Computed values

MnV2O5 (Cmcm) / r²SCAN / shear modulus 66 GPa / Young's modulus 176 GPa